Computed values

SevenNet-0 (machine-learned potential) run on Co7Pt3 in C2/m finished: compression modulus = 168 GPa